DFT results

LiTiCl3 in R3c | a test of r²SCAN+U+rVV10's magnetic order (no splitting calculated) | HSE06 mean altermagnetic band splitting: 0.000 eV
Ag7V2F9 in P1 | DFT-r2SCAN | theoretical density: 6.29 g/cc | E_compound − E_competing phases: 73 meV atom⁻¹ | cohesive energy of the solid: 3.88 eV atom⁻¹ | electronic DOS g(E_F): 0.07 per eV per atom
Mn2Al2O5(OH)3 in Pm | r²SCAN+rVV10 | volume per atom: 7.8 Å³/atom
Ni5Zr3Te6 in Cm | r²SCAN+rVV10 | volume per atom: 22.2 Å³/atom
CsMnFeSe3 in C2/m | r²SCAN+rVV10 | theoretical density: 4.69 g/cc | cohesive energy of the solid: 3.82 eV atom⁻¹
SrPtO3 in P63/mmc | DFT-HSE06 | computed direct band gap: 3.86 eV | theoretical density: 7.82 g/cc | E_compound − E_competing phases: 106 meV atom⁻¹
Heusler Ru2HfSn in Fm-3m | DFT-PBE | theoretical density: 12.37 g/cc | E_compound − E_competing phases: -138 meV atom⁻¹ | cohesive energy of the solid: 6.36 eV atom⁻¹ | electronic DOS g(E_F): 0.06 per eV per atom
LaCo2AsN in Cmcm | DFT-r2SCAN | theoretical density: 7.85 g/cc | E_compound − E_competing phases: 19 meV atom⁻¹ | cohesive energy of the solid: 4.95 eV atom⁻¹ | electronic DOS g(E_F): 0.53 per eV per atom
CoMnTc2O6 in R3 | r²SCAN+U | formation energy per atom: -1.71 eV atom⁻¹
Ag3FeCl6 in P21/c | r²SCAN+U+rVV10 | theoretical density: 4.66 g/cc | E_compound − E_competing phases: 7 meV atom⁻¹
KRu2Sb2 in I4/mmm | DFT-r2SCAN | volume per atom: 24.9 Å³/atom
Sr2TeBr2 in P-3m1 | r²SCAN+rVV10 | total magnetic moment per atom: 0.00 μB per atom